{"compound": "tetragonal LaZnGeO", "space_group": "P4/nmm", "method": "r²SCAN", "formation energy [eV/atom]": -1.75}
{"compound": "tetragonal Li₄PtH₄", "space_group": "I4/m", "method": "r2SCAN+rVV10", "net magnetic moment [μB/atom]": 0.00}
{"compound": "orthorhombic LuSnGe", "space_group": "Cmcm", "method": "r²SCAN", "density [g/cm³]": 9.05, "energy above competing phases [meV/atom]": 23, "cohesive energy [eV/atom]": 4.38, "states at Fermi level [per eV per atom]": 0.37}
{"compound": "cubic K₃Ir₄Sb₄", "space_group": "I-43m", "method": "r²SCAN", "volume [Å³/atom]": 24.2}
{"compound": "LiPb2InSe4", "space_group": "C2/m", "method": "r2SCAN+rVV10", "lowest optical vibration [cm⁻¹]": 46, "highest vibration at Γ, with the longitudinal shift [cm⁻¹]": 243}
{"compound": "orthorhombic Hg₃TeS₂", "space_group": "Imm2", "system": "temperature: 300", "method": "a constant relaxation time in r2SCAN with spin-orbit coupling", "Seebeck coefficient without doping at 300 K [μV/K]": -21}
{"compound": "orthorhombic LaMg₃NiIn", "space_group": "Cmcm", "method": "r²SCAN", "calculated band gap [eV]": 0.00}
{"compound": "rhombohedral RbYS₂", "space_group": "R-3m", "method": "r2SCAN, of the electrons alone, at long wavelengths", "refractive index": 2.100, "birefringence": 0.206}
{"compound": "rhombohedral manganic oxide", "space_group": "R-3", "method": "r2SCAN+U", "density [g/cm³]": 5.11, "energy above competing phases [meV/atom]": 22, "expt.": "Mn2O3 (bixbyite, Ia-3): density = 5.02 g/cm³ (mineral, cubic form stabilised by trace Fe)"}
{"compound": "orthorhombic CaHSeI", "space_group": "Ima2", "method": "r²SCAN", "electronic permittivity by r2SCAN": 3.61}
{"compound": "tetragonal MgNb₂MoH₄", "space_group": "P4/mmm", "method": "r²SCAN", "volume [Å³/atom]": 10.3}
{"compound": "trigonal bismuth tellurium iodide", "space_group": "P3m1", "method": "r2SCAN+rVV10", "calculated Kane energy of the transition across the least direct gap [eV]": 0.82, "calculated height of the onset of absorption above the band gap [eV]": 0.09}